DFT results

Q: What does r²SCAN+rVV10 give for thorium tellurite [P21/c, No. 14] (temperature: 300)?
A: The lattice thermal conductivity along [001] at room temperature obtained by solving the BTE with r2SCAN force constants is 1.29 W m⁻¹ K⁻¹.

Task: estimate the r²SCAN result for NaTi3W2Fe2Co3As6 [P3m1, No. 156] (temperature: 300).
Answer: lattice thermal conductivity along [001] at room temperature obtained by solving the BTE with r2SCAN force constants 1.00 W m⁻¹ K⁻¹

Q: What does r²SCAN give for YSi8O [R-3m, No. 166] (temperature: 300)?
A: The lattice thermal conductivity along [001] at room temperature obtained by solving the BTE with r2SCAN force constants is 13.91 W m⁻¹ K⁻¹.

Task: estimate the r²SCAN result for MgZr(BO3)2 [R-3, No. 148] (temperature: 300).
Answer: lattice thermal conductivity along [001] at room temperature obtained by solving the BTE with r2SCAN force constants 7.72 W m⁻¹ K⁻¹ and r2SCAN-calculated κph/CLTE at room temperature 1.41 MW/m

Task: estimate the r²SCAN result for scandium sesquisulfide [C2/m, No. 12] (temperature: 300).
Answer: lattice thermal conductivity along [001] at room temperature obtained by solving the BTE with r2SCAN force constants 4.30 W m⁻¹ K⁻¹

Q: What does r²SCAN give for SiC [R-3m] (temperature: 300)?
A: The lattice thermal conductivity along [001] at room temperature obtained by solving the BTE with r2SCAN force constants is 48.24 W m⁻¹ K⁻¹.
Experiment gives SiC (6H, P63mc) a thermal conductivity of 273 W/(m K) (single crystal, along c, 300 K, semi-insulating).

Task: estimate the r²SCAN result for CsGaP2 [P21, No. 4] (temperature: 300).
Answer: lattice thermal conductivity along [001] at room temperature obtained by solving the BTE with r2SCAN force constants 0.86 W m⁻¹ K⁻¹

Q: What does r²SCAN give for CuTa3O8 [Ibam, No. 72] (temperature: 300)?
A: The lattice thermal conductivity along [001] at room temperature obtained by solving the BTE with r2SCAN force constants is 3.51 W m⁻¹ K⁻¹.

Q: What does r²SCAN give for ZnGa2GeN4 [I-42m, No. 121] (temperature: 300)?
A: The lattice thermal conductivity along [001] at room temperature obtained by solving the BTE with r2SCAN force constants is 88.56 W m⁻¹ K⁻¹.

Task: estimate the r²SCAN result for Be2PoSe [I-42d] (temperature: 300).
Answer: lattice thermal conductivity along [001] at room temperature obtained by solving the BTE with r2SCAN force constants 27.41 W m⁻¹ K⁻¹ and r2SCAN gain in phonon thermal conductivity at room temperature with all elements monoisotopic 9.9 %

Task: estimate the r²SCAN result for Mg3HgAs16 [C2, No. 5] (temperature: 300).
Answer: lattice thermal conductivity along [001] at room temperature obtained by solving the BTE with r2SCAN force constants 0.56 W m⁻¹ K⁻¹

Task: estimate the r²SCAN+rVV10 result for RbBeP [Pnma, No. 62] (temperature: 300).
Answer: lattice thermal conductivity along [001] at room temperature obtained by solving the BTE with r2SCAN force constants 1.04 W m⁻¹ K⁻¹

Q: What does r²SCAN give for CuAuGaAlTe4 [I-4, No. 82] (temperature: 300)?
A: The lattice thermal conductivity along [001] at room temperature obtained by solving the BTE with r2SCAN force constants is 1.18 W m⁻¹ K⁻¹.

Task: estimate the r²SCAN result for HfSnO4 [Cmmm, No. 65] (temperature: 300, grain: 20).
Answer: lattice thermal conductivity along [001] at room temperature obtained by solving the BTE with r2SCAN force constants 44.83 W m⁻¹ K⁻¹

Q: What does r²SCAN+rVV10 give for Au2SbAsTe2 [P21/c] (temperature: 300)?
A: The lattice thermal conductivity along [001] at room temperature obtained by solving the BTE with r2SCAN force constants is 3.02 W m⁻¹ K⁻¹.

Q: What does r²SCAN give for LiGaGeO4 [P4122, No. 91] (temperature: 300)?
A: The lattice thermal conductivity along [001] at room temperature obtained by solving the BTE with r2SCAN force constants is 13.59 W m⁻¹ K⁻¹.